Simulation summary

PET-OMAD-S (machine-learned potential) gives hexagonal Ta₃NbV₂N₆ [P-6] (remark: without LO-TO splitting) a top optical phonon of 696 cm⁻¹.

r²SCAN gives monoclinic La₃As₂Se [C2/m] a density of states within about 0.4 eV of the Fermi level of 0.345 states/eV per atom.

rVV10 gives rhombohedral Bi₄Se₂S [R-3m] (at a pressure of 4.5 GPa) a volume of 28.4 Å³ per atom.

HSE predicts that monoclinic Mg₂SnPbS₂Se₂ [Cm] has a calculated band gap of 1.54 eV.

GGA-PBEsol predicts that MgTe [Fm-3m] has a shear modulus (Hill average) of 33.16 GPa, a Young's modulus (Hill average) of 81.57 GPa, an elastic constant C11 of 100.2 GPa, an elastic constant C12 of 25.43 GPa, an elastic constant C44 of 30.59 GPa and a highest zone-centre vibration of the computed cell of 179.2 cm⁻¹.

PET-OMAD-S (machine-learned potential) predicts that Ti4ZrV3C4 [R3m] has a bulk modulus of 152 GPa.

LAK gives orthorhombic Nb₃V₂Cr [Cmmm] (biaxially strained by +3.6% in the (001) plane) a density of states within about 0.2 eV of the Fermi level of 1.346 states/eV per atom.

r²SCAN+D3(BJ) gives K2NiF4-type C2S (remark: without LO-TO splitting) a top optical phonon of 760 cm⁻¹.

r²SCAN+rVV10 predicts that CdP2 [P-3m1] has an energy of formation of 0.12 eV per atom.

GGA-PBEsol predicts that tetragonal RhGe₂ [I4/mcm] has an elastic constant C33 of 283.6 GPa, an elastic constant C44 of 38.43 GPa, a Poisson's ratio (Hill average) of 0.326, a longitudinal speed of sound in a polycrystal of 5.191 km/s, a transverse speed of sound in a polycrystal of 2.638 km/s and an elastic Debye temperature of 353.4 K.

rSCAN predicts that C40 CrSi2 [P6222] (-1% biaxial strain in the (0001) plane) has a calculated band gap of 0.55 eV. In the lab, unstrained CrSi2 (P6222) shows a band gap of 0.36 eV (single crystal, indirect, optical).

HSE predicts that Li3NbO4 [C2/m] has a density of 3.971 g/cm³, a mean distance to the nearest neighbour of 1.975 Å, a lattice constant a of 9.853 Å, a lattice constant b of 3.042 Å, a lattice constant c of 5.090 Å and a β of the conventional cell of 103.1 °.

LDA predicts that RuAl2 [Fddd] (-1.5% uniaxial strain along [010]) has a lowest optical phonon at the zone centre (negative if imaginary) of 133.0 cm⁻¹.

GGA-PBEsol gives ZnCd2Al3Bi3Se3 [Cm] a volume of 28.9 Å³ per atom.

r²SCAN+D4 gives cubic BaSrGa₄O₈ [F-43m] a mean electronic relative permittivity of 3.974, a long-wavelength refractive index (mean over directions) of 1.994 and a birefringence (extraordinary less ordinary index) of 0.000.

GGA-PBEsol predicts that Sc3Bi2AgSe8 [R3m] has a hole mass (harmonic mean over directions) of 0.583 m_e, a shear modulus (Hill average) of 11.84 GPa, a Young's modulus (Hill average) of 33.19 GPa, an elastic constant C11 of 73.19 GPa and an elastic constant C12 of 42.14 GPa.

GGA-PBEsol gives trigonal YSi₂Ge₂ [P-3m1] a lowest optical phonon at the zone centre (negative if imaginary) of 107.7 cm⁻¹.

LDA predicts that In3GaN2SbAs [Cm] has a volume of 20.5 Å³ per atom.

PET-OMAD-S (machine-learned potential) predicts that orthorhombic Ga₂Al₂As₃Sb [Cmm2] has a volume of 24.3 Å³ per atom.

GGA-PBEsol predicts that tetragonal CaRuO₄ [I4₁/a] (biaxially strained by -1% in the (001) plane) has a largest spin moment on one atom of 0.798 μB, an energy relative to the unstrained cell of 1.379 meV/atom and a mean in-plane stress, positive in tension of -1.771 GPa.

r²SCAN+rVV10 gives cubic NiCu₃ [Pm-3m] (lattice parameters set to PtCu₃ values) a density of states within about 0.2 eV of the Fermi level of 0.652 states/eV per atom, a mean Fermi velocity of 4.016 10⁵ m/s and a largest spin moment on one atom of 0.000 μB.

HISS predicts that In2Ga2STe3 [P3m1] (-3% biaxial strain in the (0001) plane) has a calculated band gap of 1.63 eV.

GGA-PBEsol predicts that monoclinic K₅H₃F₂ [C2/m] (remark: without LO-TO splitting) has a top optical phonon of 738 cm⁻¹.

LAK predicts that orthorhombic VCu [Cmmm] (lattice parameters set to VIr values) has a density of states within about 0.2 eV of the Fermi level of 1.302 states/eV per atom and a mean Fermi velocity of 1.818 10⁵ m/s.